GGA-PBE gives Cs₂YAgF₆ in Fm3̄m a softest optical mode frequency at q = 0 (negative if unstable) of 17.09 1/cm, a direction-averaged optical dielectric constant of 2.441, a direction-averaged n(0) of 1.562 and an optical birefringence (extraordinary minus ordinary) of 0.000.